ZnBeSi₂P₄ (I4̄, tetragonal) by time-dependent r²SCAN -> main peak of electron energy loss by TDDFT 18.4 eV
Rh₂HoP₂ (P4/nmm, tetragonal) by time-dependent r²SCAN -> main peak of electron energy loss by TDDFT 21.3 eV
FeMn₂Ge (F4̄3m, cubic) by time-dependent r²SCAN -> main peak of electron energy loss by TDDFT 21.0 eV
WYB₄ (Pbam, orthorhombic) by time-dependent r²SCAN -> main peak of electron energy loss by TDDFT 21.3 eV